HfTa$_2$C$_3$ (space group #71) | LDA | density of states within about 0.2 eV of the Fermi level: 0.272 states/eV per atom | shear modulus (Hill average): 235.3 GPa | Young's modulus (Hill average): 569.6 GPa
MgReN$_2$ (space group #194) | PBEsol | density of states within about 0.2 eV of the Fermi level: 0.715 states/eV per atom
EuMnSb$_2$ (space group #139) | PBE (remark: not the ground state; doubtful) | density of states within about 0.2 eV of the Fermi level: 1.102 states/eV per atom | spin polarisation near the Fermi level: 35.59 %
CaCoO$_2$ (space group #123), uniaxial [100] strain of +2% | PW91 | density of states within about 0.2 eV of the Fermi level: 0.763 states/eV per atom | mean Fermi velocity: 2.709 10⁵ m/s | spin polarisation near the Fermi level: -73.83 % | largest spin moment on one atom: 1.694 μB
VNbC$_2$ (space group #166) | r2SCAN | density of states within about 0.2 eV of the Fermi level: 0.492 states/eV per atom
VGeSi (space group #107) | PBE | density of states within about 0.2 eV of the Fermi level: 0.436 states/eV per atom | mean Fermi velocity: 4.754 10⁵ m/s
AgCuO4 (space group Amm2), at 2.5 GPa | PBE | density of states within about 0.2 eV of the Fermi level: 0.705 states/eV per atom
Na3Bi2 (space group C2/c) | PBE (remark: doubtful) | density of states within about 0.2 eV of the Fermi level: 0.293 states/eV per atom
TaV2CN2 (space group Amm2), -2.4% biaxial strain in the (001) plane, other dimensions held | r2SCAN | density of states within about 0.2 eV of the Fermi level: 0.546 states/eV per atom | energy relative to the unstrained cell: 31.74 meV/atom | mean in-plane stress, positive in tension: -23.10 GPa
Hf$_2$CAs (space group #166) | PBEsol | density of states within about 0.2 eV of the Fermi level: 0.352 states/eV per atom | mean Fermi velocity: 6.159 10⁵ m/s
ZrSnTe4, sheet | PBE | density of states within about 0.2 eV of the Fermi level: 0.323 states/eV per atom
TaMoS3Se (space group P3m1), -2% uniaxial strain along [1-100] | LDA | density of states within about 0.2 eV of the Fermi level: 0.444 states/eV per atom | energy relative to the unstrained cell: 4.418 meV/atom | uniaxial stress, positive in tension: -3.838 GPa
FeCoNi (space group #156), (0001) biaxial strain, ε = +1.5% | r2SCAN | density of states within about 0.2 eV of the Fermi level: 1.070 states/eV per atom | mean Fermi velocity: 2.797 10⁵ m/s | spin polarisation near the Fermi level: -74.07 % | largest spin moment on one atom: 2.871 μB
YTiO$_3$ (space group #194), same cell size and shape as YScO$_3$ | PBEsol | density of states within about 0.2 eV of the Fermi level: 0.544 states/eV per atom | spin polarisation near the Fermi level: 46.89 % | largest spin moment on one atom: 0.193 μB [experimental value: unstrained YTiO3 (Pnma): ordered moment 0.77 μB (powder, for Ti, low temperature, neutron diffraction)]
BeHg$_2$ (space group #38), same cell size and shape as BeZn$_2$ | LDA | density of states within about 0.2 eV of the Fermi level: 0.099 states/eV per atom
MnZnTe2 (space group R-3m), +0.8% uniaxial strain along [0001] | PBEsol | density of states within about 0.2 eV of the Fermi level: 0.510 states/eV per atom | mean Fermi velocity: 4.890 10⁵ m/s | spin polarisation near the Fermi level: -3.43 % | largest spin moment on one atom: 3.585 μB | energy relative to the unstrained cell: 0.318 meV/atom | uniaxial stress, positive in tension: 0.542 GPa
SrNiOTe (space group #63) | r2SCAN+SOC (remark: doubtful: the average over energy may be far from the value at the Fermi level itself, and can even change the other way) | density of states within about 0.2 eV of the Fermi level: 0.279 states/eV per atom
Zr$_6$BSn$_2$ (space group #189) | PBE (remark: doubtful) | density of states within about 0.2 eV of the Fermi level: 0.663 states/eV per atom
Re2CoSi (space group F-43m) | RPBE | density of states within about 0.2 eV of the Fermi level: 0.586 states/eV per atom | mean Fermi velocity: 3.178 10⁵ m/s | spin polarisation near the Fermi level: -16.42 % | largest spin moment on one atom: 1.491 μB
Sn2SiGe3 (space group P3m1), +2% biaxial strain in the (0001) plane | PBEsol | density of states within about 0.2 eV of the Fermi level: 0.064 states/eV per atom | energy relative to the unstrained cell: 8.005 meV/atom | mean in-plane stress, positive in tension: 2.481 GPa
NiSnAs2 (space group R3m) | PBE | density of states within about 0.2 eV of the Fermi level: 0.629 states/eV per atom | mean Fermi velocity: 5.135 10⁵ m/s
Hf$_4$ZrCN$_4$ (space group #160) | PBE | density of states within about 0.2 eV of the Fermi level: 0.290 states/eV per atom
Ru$_2$CoNiAl$_4$ (space group #65), (001) biaxial strain, ε = -3% | SCAN | density of states within about 0.2 eV of the Fermi level: 0.455 states/eV per atom
Ta5NbSb2 (space group P-4m2), +2% biaxial strain in the (001) plane | LDA | density of states within about 0.2 eV of the Fermi level: 0.423 states/eV per atom
TaReB (space group Fmmm) | WC | density of states within about 0.2 eV of the Fermi level: 0.594 states/eV per atom
NaCl-type CdTe | PBE | density of states within about 0.2 eV of the Fermi level: 0.436 states/eV per atom | mean Fermi velocity: 5.435 10⁵ m/s | shear modulus (Hill average): 19.53 GPa | Young's modulus (Hill average): 51.46 GPa | energy relative to the wurtzite structure: 176.8 meV/atom | Poisson's ratio (Hill average): 0.318 [experimental value: CdTe (F-43m): shear modulus 14.2 GPa; CdTe (zincblende, F-43m): Young's modulus 37 GPa, Poisson's ratio 0.41]
CoPd$_3$Ni$_2$ (space group #38) | RPBE | density of states within about 0.2 eV of the Fermi level: 1.428 states/eV per atom | spin polarisation near the Fermi level: -78.84 % | largest spin moment on one atom: 2.026 μB
B2 LuAu (space group #221), (111) biaxial strain, ε = -1% | r2SCAN | density of states within about 0.2 eV of the Fermi level: 0.452 states/eV per atom | mean Fermi velocity: 7.893 10⁵ m/s | energy relative to the unstrained cell: 2.805 meV/atom | mean in-plane stress, positive in tension: -1.800 GPa
InNbS4 (space group R-3m), at 20 GPa | PBEsol (remark: doubtful) | density of states within about 0.2 eV of the Fermi level: 0.340 states/eV per atom
TiOCl, free-standing 2D crystal | WC | density of states within about 0.2 eV of the Fermi level: 0.493 states/eV per atom
NbW$_5$IrPt (space group #25) | vdW-DF-cx | density of states within about 0.2 eV of the Fermi level: 1.043 states/eV per atom
MoReTe$_4$ (space group #187) | optB88-vdW | density of states within about 0.2 eV of the Fermi level: 0.668 states/eV per atom